rutile TiO2 (space group P42/mnm), Mn on Ti's site, charge -1, spin 2, about D2h symmetry | HSE06 | N↑ − N↓ summed over all Mn atoms 3.74 electrons | N↑ − N↓ summed over all O atoms 0.09 electrons | N↑ − N↓ summed over all Ti atoms 0.17 electrons